Computed values

## clean (110) surface of tungsten, reaction Ta(NtBu)(NMe2)3 → Ta(NtBu)(NMe2)2* + NMe2* (Ta(NtBu)(NMe2)3 = (tert-butylimido)tris(dimethylamido)tantalum) at a full inhibitor layer of (dimethylamino)trimethylsilane (bound by SiMe3(NMe2) → SiC5H14N* + ½ H2; 2.0 per nm²), less one molecule per cell,, 1.48 nm² supercell
r2SCAN+rVV10 results
d(Ta–N) of the reacting pair at the TS: 3.15 Å
d(N–W) of the reacting pair at the TS: 2.06 Å

## bare Ru(0001), reaction Ta(NtBu)(NMe2)3 → Ta(NtBu)(NMe2)2* + NMe2* (Ta(NtBu)(NMe2)3 = (tert-butylimido)tris(dimethylamido)tantalum) at a full inhibitor layer of (dimethylamino)trimethylsilane (bound by SiMe3(NMe2) → SiC5H14N* + ½ H2; 1.9 per nm²), less one molecule per cell,, 1.57 nm² cell
r2SCAN+rVV10 results
remark: an unconfirmed saddle
d(Ta–N) of the reacting pair at the TS: 2.40 Å
d(Ta–Ru) of the reacting pair at the TS: 2.69 Å
d(N–Ru) of the reacting pair at the TS: 3.05 Å